DFT results

ordered Ga0.5Al0.5P0.75Sb0.25 [R3m, No. 160], point defect Al_i^0, 32-atom cell, from the pure elements by PET-MAD-S 1.6+D3(BJ) (machine-learned potential) -> defect formation enthalpy ΔH_f 1.79 eV
CHfN2Ti2 [I4/mmm, No. 139], (110) surface plane, 8.9 Å film by r2SCAN -> vacuum work function 2.96 eV
C3Hf2Ta [P-3m1, No. 164] by PBEsol -> lattice parameter a 3.212 angstrom, c lattice constant 7.886 angstrom, density ρ 13.53 g cm⁻³, avg. NN distance r_NN 2.260 angstrom, minimum interatomic distance 2.239 angstrom
ordered PdGe0.5Si0.5 [P4/mmm, No. 123], (110) surface plane, 4.3 Å film by PET-MAD-S 1.6 (machine-learned potential) -> surface energy per unit area 0.78 J m⁻²
LiMg2Pt [Fm-3m, No. 225], (110) surface plane, 6.8 Å film by SevenNet-l3i5 (machine-learned potential) -> surface energy per unit area 0.64 J m⁻²
ordered In0.5Ga1.5NAs [Pm, No. 6] by RPBE -> DOS near E_F (about ±0.4 eV) 0.106 states/eV per atom
cubic Cl2Sr, (110) surface plane, 7.3 Å film by HSE06@PBE -> computed band-gap energy 5.59 eV [expt.: bulk Cl2Sr (Fm-3m): band gap = 7.5 eV]
NaO3Br [P213] by PBE+D4 -> computed band-gap energy 4.06 eV [expt.: optical gap = 4.85 eV (single crystal, fundamental absorption, indirect transitions, optical absorption)]
hcp Rh, (10-11) surface plane, 6.2 Å film by PBE -> surface energy per unit area 2.12 J m⁻²
Al2N5Sc2Y [C2/m, No. 12] by PBEsol -> density ρ 4.672 g cm⁻³, avg. NN distance r_NN 2.128 angstrom, lattice parameter a 10.28 angstrom, lattice constant b 3.090 angstrom, c lattice constant 7.667 angstrom, interaxial angle β in the conventional cell 117.9 degrees
ordered BiSbSe1.5Te1.5, atomically thin sheet by HSEsol (remark: doubtful) -> E_vac − E_CBM 4.77 eV
ordered WS0.25Se1.75 [P3m1, No. 156] by r2SCAN -> computed largest eigenvalue gap in the neighborhood of the Fermi level 0.857 eV, computed occupied-unoccupied gap 0.857 eV
FePtGa2 [P4/mmm], (110) surface, 6.3 Å film by PBEsol (remark: doubtful) -> avg. NN distance r_NN 2.510 angstrom, slab thickness between the outermost nuclei 4.496 angstrom, minimum interatomic distance 2.410 angstrom
Al2MnO4 spinel [Fd-3m, No. 227], point defect V_Mn^0, 28-atom cell by r2SCAN -> average nearest-neighbor outward relaxation at the defect site 0.070 angstrom, maximum host-atom displacement 0.164 angstrom
AlN3ScY [P1, No. 1], point defect Ti_Sc (site 2 of 2), 1 in 4 by SevenNet-l3i5+D3(BJ) (machine-learned potential) -> ΔE_sub 0.66 eV
ordered Hf0.5Ti0.5SSe [P2/m, No. 10], atomically thin sheet, 3 layers by r2SCAN+D3(BJ) -> cleavage energy E_cl 0.39 J m⁻²
ordered Hf0.75Zr0.25Se2, atomically thin sheet by HSE06 -> ionization energy 6.12 eV
Fe2SbAsS2 [Pc] by PBE -> average electron effective mass 0.98 m_e
ordered Mg0.5Zn0.5Te [R3m, No. 160], (11-20) surface plane, 8.8 Å film by PBEsol -> E_vac − E_CBM 3.44 eV
CoCu [P-6m2, No. 187], (11-20) surface plane, 7.4 Å film by PBEsol -> total magnetic moment per atom 0.81 μ_B/atom
Pt2SSe5Sn [Cm, No. 8], atomically thin sheet, 2 layers by PBE+D3(BJ) -> cleavage energy E_cl 0.53 J m⁻²
BeCd2Te3 [P3m1, No. 156], point defect Bi_Te (next to 3 Be and 1 Cd), 1 in 12 by SevenNet-0 (machine-learned potential) -> ΔE_sub 1.42 eV
AsGeSe [Pnna, No. 52], atomically thin sheet, 2 layers by HSE06@PBE -> computed E_g (direct) 2.622 eV
CCr2NNb2 [P4mm, No. 99] by SevenNet-0 (machine-learned potential) (remark: without LO-TO splitting) -> ω_max(Γ) 588 1/cm